At the PBEsol at r²SCAN's lattice level, interstitial C next to interstitial C in 4H-SiC (space group P63mc) (4H polytype, charge +1, Cs symmetry) shows a bond length C-C (the shortest at the defect) of 1.337 Å.
According to HSE06 at r²SCAN's lattice, the C_O–C_O pair in alpha-Al2O3 (space group No. 167) (charge +1, C1 symmetry) has a bond length C-C (at the defect) of 1.321 Å.
At the HSE06 level, the C_N–C_B pair in h-BN (space group No. 194) (at the measured lattice, charge 0, C2v symmetry) shows a bond length C-C (at the defect) of 1.372 Å.